Simulation summary

Task: estimate the DFT (r2SCAN) result for an atomically thin sheet of CaH$_2$O$_2$ (+1.5% equibiaxial in-plane strain).
Answer: electron affinity 0.79 eV

Q: What does MS2 give for a sheet of HfSSe?
A: The electron affinity is 5.04 eV.

Q: What does PBE+D3(BJ) give for a sheet of Hf2SSe3?
A: The electron affinity is 5.08 eV.

Q: What does PBE0@PBE give for a sheet of HfZrS4?
A: The electron affinity is 4.43 eV.

Q: What does DFT (r2SCAN) give for an atomically thin sheet of Hf$_2$S$_4$Se$_3$TeTi$_2$ (uniaxially strained by +1.5% along a shortest lattice vector) (remark: doubtful)?
A: The electron affinity is 5.40 eV.

Task: estimate the rVV10 result for an atomically thin sheet of GeSb$_2$Se$_2$Te$_2$ (uniaxially strained by -0.75% along a shortest lattice vector) (remark: doubtful).
Answer: electron affinity 5.58 eV

Q: What does HSE06@PBE give for an atomically thin sheet of GaInSSe (+0.5% equibiaxial in-plane strain)?
A: The electron affinity is 4.32 eV.

Task: estimate the hybrid DFT (HSE06) result for an atomically thin sheet of GeSb$_2$Te$_4$ (uniaxially strained by +4% along a shortest lattice vector) (remark: doubtful: the step to a band edge, which was taken from another method's bands, may not hold here).
Answer: electron affinity 4.56 eV

Task: estimate the DFT-PBE result for a sheet of WS2 (+0.5% biaxial strain in its plane).
Answer: electron affinity 4.00 eV

Q: What does DFT (LDA) give for an atomically thin sheet of Sb$_2$Te$_3$ (in-plane uniaxial ε = +4%, ⊥ shortest lattice translation, other dimensions kept constant)?
A: The electron affinity is 4.37 eV.

Q: What does LAK give for a sheet of SrBiS2F?
A: The electron affinity is 4.03 eV.

Q: What does DFT (r2SCAN) give for a sheet of V2MoO8 (remark: doubtful)?
A: The electron affinity is 7.15 eV.

Task: estimate the DFT-PBE result for a sheet of MoSSe (+2.4% uniaxial strain along a shortest lattice vector) (remark: doubtful).
Answer: electron affinity 3.86 eV

Task: estimate the DFT-PBEsol result for an atomically thin sheet of SSeW (remark: doubtful).
Answer: electron affinity 3.99 eV

Task: estimate the DFT-PBE result for an atomically thin sheet of HfSe$_4$Zr (+2% equibiaxial in-plane strain).
Answer: electron affinity 5.04 eV

Task: estimate the PW91 result for a sheet of CdCl2.
Answer: electron affinity 4.21 eV

Q: What does DFT-PBEsol give for an atomically thin sheet of MoS$_2$ (-0.8% in-plane uniaxial strain perpendicular to the shortest lattice vector)?
A: The electron affinity is 4.07 eV.

Task: estimate the hybrid DFT (HSE06) result for an atomically thin sheet of MoSeTe (remark: doubtful: the step to a band edge, which was taken from another method's bands, may not hold here).
Answer: electron affinity 3.94 eV

Task: estimate the DFT (LDA) result for an atomically thin sheet of GeSe (uniaxially strained by +2.25% along a shortest lattice vector).
Answer: electron affinity 3.70 eV

Task: estimate the WC result for a sheet of Bi2S3 (+1% biaxial strain in its plane).
Answer: electron affinity 5.75 eV

Q: What does PW91 give for an atomically thin sheet of BrCrS?
A: The electron affinity is 5.43 eV.

Task: estimate the DFT-PBEsol result for a sheet of BiSb3S6.
Answer: electron affinity 5.21 eV

Task: estimate the hybrid DFT (HSE06) result for a two-dimensional (2D) nanosheet of GeBiSbTe4 (remark: doubtful).
Answer: electron affinity 4.21 eV

Task: estimate the DFT-PBEsol result for an atomically thin sheet of GeSb$_2$SeTe$_3$ (+2% uniaxial strain along the shortest lattice vector, other dimensions fixed) (remark: doubtful).
Answer: electron affinity 5.42 eV